First-principles data

When a free-standing α-Ga2O3(11-20) slab (corundum, R-3c) with 6 cation layers (indexing cell 5.0 Å × 5.0 Å × 13.4 Å, H2O uptake of 2 per 39 Å² per side) is calculated with PBEsol on r²SCAN+rVV10 geometries (remark: not checked against measurements), the energy relative to the bulk β (C2/m) phase and free H2O at 0 K is 66.9 meV per cation and the energy of the crystal that it was cut from relative to the bulk β (C2/m) phase is 24.7 meV per cation.